First-principles data

With r2SCAN+rVV10//rev-vdW-DF2, we obtain for Co(CO)3(NO) adsorbed on Si-terminated CoSi2(111) precovered with 2.7 Co per nm² (1.12 nm² cell) (remark: the same calculation in rev-vdW-DF2 missed its lab check on clean surfaces; an adsorbed state may be short-lived; it may split as it lands; it binds differently on the clean surface) a change in adsorbate binding energy from the clean surface (positive = weakened, negative = strengthened) of -1.31 eV.
Calculations on Ru in P63/mmc (in shear on (11-22) along [11-2-3], other stresses relaxed) with DFT-PBEsol (remark: not checked against measurements) yield an engineering shear strain γ at the ideal shear strength of 17.5 %.
Calculations on Ni(CO)₄* → Ni(CO)₃* + CO* on Al/Ni-terminated NiAl(110) with harmonic transition-state theory on RPBE//rev-vdW-DF2 yield a log10 of the backward rate constant in site⁻¹ s⁻¹ at 300 °C and unit coverages of -2.7 and a log10 of the reaction probability per incident gas molecule at 300 °C of -12.8.
With PBEsol ΔSCF on r2SCAN+rVV10 geometries, we obtain for a Cr atom (in C5CrO5; bonded to 5 C, and to Si and Ni of the surface) of reacted Cr(CO)6 (split into C5CrO5 (on Ni and Si) and CO (on Ni)) on bare NiSi(010), in the setting Pnma, whose b is the shortest axis (coverage 0.89 per nm²) (remark: not checked against measurements; the thin slab distorts; the surface is metastable, as it has a lower form; other products may be lower; less sure for a transition metal in a compound) a ΔE_B(Cr 2p3/2) relative to Cr bound to 6 C in Cr(CO)₆(g), with the adsorbate-free work function φ added to the Fermi-referenced E_B of -2.39 eV.